crystal & symmetry & lab value & method & remark & result \\
\hline
KHP2O6 & P1, #1 & - & DD-r2SCANH & - & calculated bandgap energy 10.5 eV \\
LuPtSi & Pnma, #62 & - & r2SCAN & - & calculated bandgap energy 0.0 eV \\
BiAsO3 & P2_1/m, #11 & - & PBE & - & crystallographic density Dx 7.13 g/cm³; energy relative to the most stable decomposition products 41 meV/atom; crystal binding energy relative to isolated atoms 4.17 eV atom⁻¹ \\
Tl3CuF6 & C2/m, #12 & - & r2SCAN & - & crystallographic density Dx 7.67 g/cm³; crystal binding energy relative to isolated atoms 3.44 eV atom⁻¹ \\
Li5Pd6In5 & C2/m, #12 & - & r2SCAN+rVV10 & - & magnetization M 0.0 μB/atom \\
SrLu2O4 & Cmcm, #63 & - & HSE06 & - & calculated bandgap energy 4.7 eV \\
KGaSn2Se6 & P1, #1 & - & HSE06 & - & calculated minimum direct energy gap 2.30 eV \\
Eu2HBO5 & P1 & - & r2SCAN & the magnetic order is undecided & magnetization M 1.3 μB/atom \\
V6O13 & C2/m, #12 & formation enthalpy -4455 kJ/mol & r2SCAN & - & heat of formation -2.6 eV atom⁻¹ \\
WMoO4 & P-1 & - & r2SCAN & - & heat of formation -2.1 eV atom⁻¹ \\
CsCa(OH)3 & R3, #146 & - & r2SCAN+rVV10 & - & crystallographic density Dx 3.54 g/cm³; crystal binding energy relative to isolated atoms 4.14 eV atom⁻¹ \\
Re2B3 & R3m, #160 & - & r2SCAN & - & heat of formation -0.4 eV atom⁻¹ \\
Si2C2O & R-3m & - & PBE & - & magnetization M 0.0 μB/atom \\
ferruccite (NaBF4) & - & - & PBE & - & magnetization M 0.0 μB/atom \\
LuO(OH) & Pnma, #62 & - & HSE06 & - & calculated minimum direct energy gap 5.58 eV \\
Li3ZnScS4 & Pm, #6 & - & PBEsol & - & magnetization M 0.0 μB/atom \\